Simulation summary

When the Bi₂AcLi₂Rb(112̄0) surface (space group P3̄m1, no. 164) (4.9 Å film) is calculated with DFT-PBEsol, the ionization energy is 3.2 eV. We ran EV93 on the Cs₅F₄Cl(100) surface (space group C2/m, no. 12) (12.5 Å film) and found that its ionization energy is 4.2 eV.